Computed values

Ti4MoGa [P4/mcc] was studied in HSE06 (remark: without LO-TO splitting), where its highest phonon wavenumber at q = 0 (without LO–TO splitting) equals 300 cm⁻¹.
Within r2SCAN, HoIn2O4Cl [P4/mmm] (on the lattice of HoBi2O4Cl) is found to have a net magnetic moment μ of 0.50 Bohr magnetons per atom.
Within r2SCAN+D3(BJ), C12H12S4 [P21/c] (under 0.5 GPa) is found to have a lowest optical phonon frequency at Γ (imaginary shown as negative) of 21.07 cm⁻¹.
Hf2ZrVN4 [Pmmm] was studied in r2SCAN+rVV10, where its density of states within about 0.2 eV of the Fermi energy equals 0.270 states/eV per atom, its spin polarization ratio near the Fermi energy equals -4.56 % and its maximum local spin moment equals 2.084 μ_B.
V2Pb [I4/mmm] was studied in LDA, where its density of states within about 0.2 eV of the Fermi energy equals 0.716 states/eV per atom and its mean carrier speed at the Fermi energy equals 2.855 10⁵ m/s.
Within rVV10, C18H10Cl2O2S2 [P21/c] is found to have a hole effective mass (harmonic mean over directions) of 2.952 m_0.
Within PBEsol, MnNiPt6 [I4/mmm] is found to have an E_form of -0.16 eV atom⁻¹.
Within HSE06+D3, BCl3 [P63/m] (under 8 GPa) is found to have a calculated direct band gap of 5.544 eV, an isotropic shear modulus μ (Hill approximation) of 19.84 GPa, a Young's modulus E in the Hill approximation of 51.69 GPa, a second-order elastic constant C11 of 87.07 GPa, a second-order elastic constant C12 of 26.87 GPa and a second-order elastic constant C13 of 25.57 GPa.
Ti4N2O5 [I4cm] was studied in r2SCAN, where its calculated bandgap equals 1.78 eV.
Within HSE06+D3(BJ), Mg4S2I3Br [Cm] (in the Mg4Se2I3Br lattice) (remark: doubtful) is found to have a CBM effective mass of 0.42 m_0.
Mn5Co [Amm2] was studied in PET-OMat-S (machine-learned potential), where its cell volume per atom equals 10.6 Å3/atom.
ordered Sr0.5Ca0.5F2 [P4/mmm] was studied in LDA, where its calculated bandgap equals 6.60 eV.
Within HSE06, ordered Cs0.75Na0.25Se [Immm] is found to have a cell volume per atom of 40.3 Å3/atom.
AgScPt2Ga2 [P-3m1] was studied in PBEsol, where its cell volume per atom equals 16.1 Å3/atom.
Within PBEsol, Co3Ga [Pm-3m] (biaxial ε_∥ = +2%, (001) plane) is found to have a net magnetic moment μ of 0.98 Bohr magnetons per atom.
TiSn3S7Te [P3m1] was studied in optB88-vdW, where its density of states within about 0.4 eV of the Fermi energy equals 0.293 states/eV per atom.
Within PBEsol, In6AlSb7 [R3m] (-2% axial strain in the [0001] direction) is found to have a cell volume per atom of 33.5 Å3/atom.
Ag4Cd2SiGeS8 [Pm] was studied in HSE06, where its calculated direct band gap equals 2.057 eV.
Within r2SCAN+rVV10+SOC, CS14 [R-3m] is found to have a CBM effective mass of 0.56 m_0.
MnFe3Ga4 [R3] was studied in PBEsol, where its density of states within about 0.2 eV of the Fermi energy equals 0.837 states/eV per atom, its spin polarization ratio near the Fermi energy equals -24.82 % and its maximum local spin moment equals 2.474 μ_B.
Within HSE06, CdZnGeSe4 [I-4] (biaxial ε_∥ = -4.5%, (001) plane) is found to have an out-of-plane strain ε_⊥ for the (001) orientation of 4.688 %.
V2Fe3Sn3 [Pmmm] (in the Mn2Fe3Sn3 lattice) was studied in PBEsol+DMFT, where its largest paramagnetic-state d-shell local moment at long times equals 1.744 μ_B, its maximum equal-time d-shell moment equals 2.227 μ_B and its quasiparticle mass renormalization equals 3.591.
cubic Laves phase YCo2 [Fd-3m] was studied in PBEsol (remark: without LO-TO splitting), where its highest phonon wavenumber at q = 0 (without LO–TO splitting) equals 252 cm⁻¹.
Ga3Se2S [P3m1] (under 8 GPa) was studied in r2SCAN, where its calculated direct band gap equals 1.727 eV.